Calculated properties

harmonic transition-state theory on RPBE//rev-vdW-DF2 run on the reaction Rh(acac)(CO)2* → Rh(CO)2* + acac* on Rh(211) precovered with 1.7 acac per nm², 1.78 nm² cell, acac: acetylacetonate (remark: any barrier to entering the layer is left out; may be too fast, as any rise to the separated fragments isn't counted) finished: log10 of the reactive sticking probability at 300 °C, assuming no blocking by the layer = -14.4
harmonic transition-state theory on RPBE//rev-vdW-DF2 run on the reaction MoCl5* → MoCl4* + Cl* on Mo(321) precovered with 7.2 CO per nm², 1.11 nm² cell (remark: the layer rearranges into a higher form than its reference, and a lower one may exist; any barrier to entering the layer is left out; may be too fast, as any rise to the separated fragments isn't counted) finished: log10 of the reactive sticking probability at 300 °C, assuming no blocking by the layer = 0.0
harmonic transition-state theory on RPBE//rev-vdW-DF2 run on Ir(hfac)(CO)2* → Ir(hfac)(CO)* + CO* step on an iridium(211) surface precovered with 4.4 aluminum atoms per nm², 1.82 nm² cell, hfac: hexafluoroacetylacetonate (remark: may be too fast, as any rise to the separated fragments isn't counted) finished: log10 of the reactive uptake coefficient per gas-surface collision at T = 300 °C = 0.0
harmonic transition-state theory on RPBE//rev-vdW-DF2 run on (CH3)2NNH2* → N(CH3)2* + NH2* on ruthenium(0001) with a preadsorbed chd layer of 1.9 molecules per nm², 1.59 nm² cell, chd: 1,3-cyclohexadiene (remark: any barrier to entering the layer is left out; may be too fast, as any rise to the separated fragments isn't counted) finished: log10 of the reactive sticking probability at 300 °C, assuming no blocking by the layer = -9.1